Calculated properties

cubic CdTe in F-43m, cubic (under uniaxial compression along [110], all other stress components relaxed) was studied in r²SCAN (remark: past the first instability in r2SCAN), where its compressive true stress σ_true at 24% compressive strain equals 13.6 GPa.
Within RPBE, cubic AlAs in F-43m, cubic (under uniaxial compression along [110], all other stress components relaxed) (remark: past the first instability in r2SCAN) is found to have a compressive true stress σ_true at 14% compressive strain of 19.9 GPa, a compressive true stress σ_true at 16% compressive strain of 22.7 GPa, a compressive true stress σ_true at 17.3% compressive strain of 23.5 GPa, a compressive true stress σ_true at 18% compressive strain of 23.3 GPa, a compressive true stress σ_true at 18.5% compressive strain of 23.0 GPa and a compressive true stress σ_true at 19% compressive strain of 22.3 GPa.
WC in P-6m2 (WC-type structure, in compression along [2-1-10], other stresses relaxed) was studied in RPBE (remark: the structure may change to another form before the highest stress; past the first instability in r2SCAN), where its compressive true stress σ_true at 30% compressive strain equals 311.8 GPa.
cubic Ru in Fm-3m, cubic (under uniaxial compression along [100], all other stress components relaxed) was studied in RPBE, where its compressive true stress σ_true at 0.8% compressive strain equals 2.48 GPa, its compressive true stress σ_true at 2% compressive strain equals 6.27 GPa, its compressive true stress σ_true at 4% compressive strain equals 13.3 GPa, its compressive true stress σ_true at 6% compressive strain equals 21.2 GPa and its compressive true stress σ_true at 8% compressive strain equals 29.3 GPa.